{"compound": "copper iridium oxide (Cu2IrO5)", "space_group": "C2/c", "method": "r²SCAN", "bulk over shear modulus": 2.67, "longitudinal sound speed [km/s]": 5.42, "transverse sound speed [km/s]": 2.71, "mean sound speed [km/s]": 3.04, "Debye temperature [K]": 416, "minimum lattice thermal conductivity [W/(m K)]": 1.3}